Computed values

According to r2SCAN, Ca<sub>3</sub>Zn<sub>2</sub>CdS<sub>3</sub>Se<sub>3</sub> (space group #157) (remark: doubtful) has a hole mass (harmonic mean over directions) of 0.421 m_e.

According to PBEsol, Pb<sub>2</sub>LaTaO<sub>6</sub> (space group #12) has a hole mass (harmonic mean over directions) of 0.819 m_e.

At the LDA level, silver orthovanadate (Ag<sub>3</sub>VO<sub>4</sub>) (space group #15) (-2.25% biaxial strain in the (001) plane) shows a hole mass (harmonic mean over directions) of 1.179 m_e.

According to PBEsol, pyrophanite (manganese titanate) (space group #148) (-1% uniaxial strain along [0001]) has a hole mass (harmonic mean over directions) of 2.341 m_e, a largest spin moment on one atom of 4.135 μB, an energy relative to the unstrained cell of 0.653 meV/atom and a uniaxial stress, positive in tension of -1.836 GPa. When unstrained MnTiO3 (R-3) is measured, the ordered moment is 4.6 μB (for Mn, neutron diffraction).

According to PBE, ScNiSb (space group #216) (on the lattice of ScPtSb) (remark: doubtful: the gap is so narrow that the bands may be inverted) has a hole mass (harmonic mean over directions) of 0.287 m_e.

According to PBE, Ba2ScTaO6 (space group Pmm2) (+3% uniaxial strain along [100], other dimensions held) (remark: doubtful) has a hole mass (harmonic mean over directions) of 1.778 m_e.

At the rSCAN level, t-zirconia (at 8 GPa) (remark: doubtful) shows a hole mass (harmonic mean over directions) of 1.083 m_e.

According to r2SCAN, RbGeBrI<sub>2</sub> (space group #8) has a hole mass (harmonic mean over directions) of 0.115 m_e.

According to PBE, WTeMo2O12 (space group I4mm) (remark: doubtful) has a hole mass (harmonic mean over directions) of 1.585 m_e.

At the PBEsol level, InGa<sub>5</sub>Sc<sub>2</sub>N<sub>8</sub> (space group #111) (remark: doubtful) shows a hole mass (harmonic mean over directions) of 3.016 m_e.

At the PBE+D3(BJ) level, scandium(III) selenide (Sc<sub>2</sub>Se<sub>3</sub>) (space group #166) shows a hole mass (harmonic mean over directions) of 0.681 m_e, a shear modulus (Hill average) of 23.69 GPa, a Young's modulus (Hill average) of 59.15 GPa, an elastic constant C11 of 102.5 GPa and an elastic constant C12 of 25.28 GPa.

According to LAK, a sheet of SiP (+1% biaxial strain in its plane) has a hole mass (harmonic mean over directions) of 1.445 m_e.

At the PBE level, MgCdZn<sub>2</sub>S<sub>4</sub> (space group #6) shows a hole mass (harmonic mean over directions) of 0.485 m_e.

According to LAK, potassium thioantimonate (K<sub>3</sub>SbS<sub>4</sub>) (space group #217) has a hole mass (harmonic mean over directions) of 1.608 m_e.

According to SCAN, InAl<sub>3</sub>N<sub>4</sub> (space group #8) (remark: doubtful) has a hole mass (harmonic mean over directions) of 0.897 m_e.

At the revPBE level, Cs2TlBiBr6 (space group Fm-3m) shows a hole mass (harmonic mean over directions) of 0.185 m_e.

According to PBE, PbGeSSe (space group Pmn21) (+3% shear strain between [001] and [100]) has a hole mass (harmonic mean over directions) of 0.492 m_e.

At the r2SCAN level, Ge<sub>5</sub>STe<sub>4</sub> (space group #8) (+2.4% biaxial strain in the (001) plane) shows a hole mass (harmonic mean over directions) of 0.264 m_e, an energy relative to the unstrained cell of 4.577 meV/atom and a mean in-plane stress, positive in tension of 1.188 GPa.

According to r2SCAN, cubic BaTiO3 (space group Pm-3m) (-1% uniaxial strain along [111]) has a hole mass (harmonic mean over directions) of 1.135 m_e, an energy relative to the unstrained cell of 1.421 meV/atom and a uniaxial stress, positive in tension of -3.294 GPa.

According to PBE, NaCuNb2O6 (space group R3) (remark: doubtful) has a hole mass (harmonic mean over directions) of 3.673 m_e.

At the rev-vdW-DF2 level, SnBiScTe<sub>4</sub> (space group #160) shows a hole mass (harmonic mean over directions) of 0.279 m_e.

According to PBE+U+D3, Cu<sub>2</sub>InAlO<sub>4</sub> (space group #12) (+0.5% biaxial strain in the (010) plane) (remark: doubtful) has a hole mass (harmonic mean over directions) of 2.622 m_e.

At the LDA level, MgBi<sub>2</sub>TiO<sub>6</sub> (space group #148) shows a hole mass (harmonic mean over directions) of 0.940 m_e.

According to PBEsol, zinc orthotellurate (Zn<sub>3</sub>TeO<sub>6</sub>) (space group #146) has a hole mass (harmonic mean over directions) of 1.869 m_e.

At the r2SCAN level, SnCdO<sub>2</sub> (space group #8) (on the lattice of SnGeO2) shows a hole mass (harmonic mean over directions) of 0.869 m_e.

At the SCAN level, SnSi4C5 (space group P3m1) shows a hole mass (harmonic mean over directions) of 0.586 m_e.

According to LDA, Mo<sub>2</sub>Se<sub>3</sub>Te (space group #156) has a hole mass (harmonic mean over directions) of 1.177 m_e.

According to PBEsol, PbSrZr<sub>2</sub>O<sub>6</sub> (space group #123) (remark: doubtful) has a hole mass (harmonic mean over directions) of 1.505 m_e.

At the rev-vdW-DF2 level, PHF<sub>2</sub> (space group #19) (+2% biaxial strain in the (001) plane) (remark: doubtful) shows a hole mass (harmonic mean over directions) of 1.768 m_e.

At the PBE level, HfGe4SiN8 (space group C2/m) (-2.25% uniaxial strain along [001]) shows a hole mass (harmonic mean over directions) of 0.489 m_e.

At the LDA level, Sn<sub>4</sub>Hf<sub>3</sub>GeN<sub>8</sub> (space group #6) (-0.5% biaxial strain in the (100) plane) shows a hole mass (harmonic mean over directions) of 0.610 m_e, an energy relative to the unstrained cell of 0.367 meV/atom and a mean in-plane stress, positive in tension of -0.617 GPa.

At the vdW-DF-cx level, Pb<sub>2</sub>BiTaO<sub>6</sub> (space group #148) shows a hole mass (harmonic mean over directions) of 1.596 m_e.